Computed values

Compound & Symmetry & Case & Functional & Remark & Highest optical phonon frequency at Γ [cm^-1] \\
\hline
trigonal CdO$_2$Zn & P3m1 & lattice parameters set to MgZnO$_2$ values & DFT (LDA) & without LO-TO splitting & 672 \\
Sc2InGaSiO8 & Cm & - & MACE-MPA-0 (machine-learned potential) & without LO-TO splitting & 740 \\